Calculated properties

formula, space group, theory, result
AgZnPO4, P21/c, r2SCAN meta-GGA, mean atoms-in-molecules (AIM) basin volume for Ag 20.5 Å^3; mean atoms-in-molecules (AIM) basin volume for Zn 10.9 Å^3; mean atoms-in-molecules (AIM) basin volume for P 2.8 Å^3; mean atoms-in-molecules (AIM) basin volume for O 15.5 Å^3
RhZn3, Pm-3m, r2SCAN meta-GGA, mean atoms-in-molecules (AIM) basin volume for Rh 17.3 Å^3; mean atoms-in-molecules (AIM) basin volume for Zn 12.1 Å^3
C15H16O2, P2_1, r2SCAN+rVV10, mean atoms-in-molecules (AIM) basin volume for C 7.7 Å^3; mean atoms-in-molecules (AIM) basin volume for H 6.5 Å^3; mean atoms-in-molecules (AIM) basin volume for O 18.9 Å^3
CsAg2LaCl6, C2/c, r2SCAN+rVV10, mean atoms-in-molecules (AIM) basin volume for Cs 36.8 Å^3; mean atoms-in-molecules (AIM) basin volume for Ag 24.6 Å^3; mean atoms-in-molecules (AIM) basin volume for La 21.1 Å^3; mean atoms-in-molecules (AIM) basin volume for Cl 32.3 Å^3
Rb2HfSe3, Cmcm, r2SCAN+rVV10, mean atoms-in-molecules (AIM) basin volume for Rb 29.9 Å^3; mean atoms-in-molecules (AIM) basin volume for Hf 14.8 Å^3; mean atoms-in-molecules (AIM) basin volume for Se 42.2 Å^3
LaAu2Ga2, P4/nmm, r2SCAN meta-GGA, mean atoms-in-molecules (AIM) basin volume for La 22.4 Å^3; mean atoms-in-molecules (AIM) basin volume for Au 25.1 Å^3; mean atoms-in-molecules (AIM) basin volume for Ga 15.7 Å^3
Na2NpSnO6, P2_1/c, r2SCAN+U, mean atoms-in-molecules (AIM) basin volume for Na 8.2 Å^3; mean atoms-in-molecules (AIM) basin volume for Np 13.9 Å^3; mean atoms-in-molecules (AIM) basin volume for Sn 9.9 Å^3; mean atoms-in-molecules (AIM) basin volume for O 14.5 Å^3
ordered Cd0.5Zn0.5GeAs2, I-4, r2SCAN meta-GGA, mean atoms-in-molecules (AIM) basin volume for Cd 22.5 Å^3; mean atoms-in-molecules (AIM) basin volume for Zn 16.4 Å^3; mean atoms-in-molecules (AIM) basin volume for Ge 19.5 Å^3; mean atoms-in-molecules (AIM) basin volume for As 28.3 Å^3
K2TlCdBr6, P2_1/c, r2SCAN+rVV10, mean atoms-in-molecules (AIM) basin volume for K 22.1 Å^3; mean atoms-in-molecules (AIM) basin volume for Tl 24.2 Å^3; mean atoms-in-molecules (AIM) basin volume for Cd 17.0 Å^3; mean atoms-in-molecules (AIM) basin volume for Br 39.2 Å^3
BaSr2Sb2, P-3m1, r2SCAN+rVV10, mean atoms-in-molecules (AIM) basin volume for Ba 31.9 Å^3; mean atoms-in-molecules (AIM) basin volume for Sr 24.0 Å^3; mean atoms-in-molecules (AIM) basin volume for Sb 65.2 Å^3
Sr2LaGaSe5, Cmc21, r2SCAN+rVV10, mean atoms-in-molecules (AIM) basin volume for Sr 19.6 Å^3; mean atoms-in-molecules (AIM) basin volume for La 21.6 Å^3; mean atoms-in-molecules (AIM) basin volume for Ga 14.7 Å^3; mean atoms-in-molecules (AIM) basin volume for Se 35.2 Å^3
C18H22CoN4O16, P-1, r2SCAN+rVV10, mean atoms-in-molecules (AIM) basin volume for N 7.3 Å^3; mean atoms-in-molecules (AIM) basin volume for H 5.3 Å^3; mean atoms-in-molecules (AIM) basin volume for Co 9.0 Å^3; mean atoms-in-molecules (AIM) basin volume for C 9.2 Å^3; mean atoms-in-molecules (AIM) basin volume for O 15.7 Å^3
MgMnSiO5, P-1, r2SCAN+U, mean atoms-in-molecules (AIM) basin volume for Mg 5.1 Å^3; mean atoms-in-molecules (AIM) basin volume for Mn 6.5 Å^3; mean atoms-in-molecules (AIM) basin volume for Si 2.8 Å^3; mean atoms-in-molecules (AIM) basin volume for O 12.9 Å^3
PbSnTeO6, P-31c, r2SCAN meta-GGA, mean atoms-in-molecules (AIM) basin volume for Pb 22.3 Å^3; mean atoms-in-molecules (AIM) basin volume for Sn 10.2 Å^3; mean atoms-in-molecules (AIM) basin volume for Te 8.7 Å^3; mean atoms-in-molecules (AIM) basin volume for O 15.3 Å^3
Cu2Ga2TeSe3, C2, r2SCAN meta-GGA, mean atoms-in-molecules (AIM) basin volume for Cu 15.7 Å^3; mean atoms-in-molecules (AIM) basin volume for Ga 15.7 Å^3; mean atoms-in-molecules (AIM) basin volume for Te 35.2 Å^3; mean atoms-in-molecules (AIM) basin volume for Se 29.0 Å^3
Rh7Sn, Fm-3m, r2SCAN meta-GGA, mean atoms-in-molecules (AIM) basin volume for Rh 14.5 Å^3; mean atoms-in-molecules (AIM) basin volume for Sn 13.4 Å^3
NaAlVF6, P-31c, r2SCAN+U, mean atoms-in-molecules (AIM) basin volume for Na 8.3 Å^3; mean atoms-in-molecules (AIM) basin volume for Al 3.0 Å^3; mean atoms-in-molecules (AIM) basin volume for V 11.0 Å^3; mean atoms-in-molecules (AIM) basin volume for F 14.6 Å^3
NaPbFeO4, Pmc2_1, r2SCAN+U, mean atoms-in-molecules (AIM) basin volume for Na 8.2 Å^3; mean atoms-in-molecules (AIM) basin volume for Pb 13.6 Å^3; mean atoms-in-molecules (AIM) basin volume for Fe 8.0 Å^3; mean atoms-in-molecules (AIM) basin volume for O 13.6 Å^3
BaNi3Ge2, P63/mmc, r2SCAN meta-GGA, mean atoms-in-molecules (AIM) basin volume for Ba 27.2 Å^3; mean atoms-in-molecules (AIM) basin volume for Ni 13.5 Å^3; mean atoms-in-molecules (AIM) basin volume for Ge 19.3 Å^3
ZrIrSi, Pnma, r2SCAN meta-GGA, mean atoms-in-molecules (AIM) basin volume for Zr 13.2 Å^3; mean atoms-in-molecules (AIM) basin volume for Ir 21.8 Å^3; mean atoms-in-molecules (AIM) basin volume for Si 13.2 Å^3
Ta2NiB3, Fmmm, r2SCAN meta-GGA, mean atoms-in-molecules (AIM) basin volume for Ta 11.8 Å^3; mean atoms-in-molecules (AIM) basin volume for Ni 11.6 Å^3; mean atoms-in-molecules (AIM) basin volume for B 8.7 Å^3
HfPd12Sn3, P4/mmm, r2SCAN meta-GGA, mean atoms-in-molecules (AIM) basin volume for Hf 12.3 Å^3; mean atoms-in-molecules (AIM) basin volume for Pd 16.4 Å^3; mean atoms-in-molecules (AIM) basin volume for Sn 15.6 Å^3
NiPtCuSn, Pmmm, r2SCAN meta-GGA, mean atoms-in-molecules (AIM) basin volume for Ni 11.8 Å^3; mean atoms-in-molecules (AIM) basin volume for Pt 18.9 Å^3; mean atoms-in-molecules (AIM) basin volume for Cu 11.3 Å^3; mean atoms-in-molecules (AIM) basin volume for Sn 15.1 Å^3
ordered Ag2Te0.5S0.5, Imma, r2SCAN meta-GGA, mean atoms-in-molecules (AIM) basin volume for Ag 20.7 Å^3; mean atoms-in-molecules (AIM) basin volume for Te 29.9 Å^3; mean atoms-in-molecules (AIM) basin volume for S 20.5 Å^3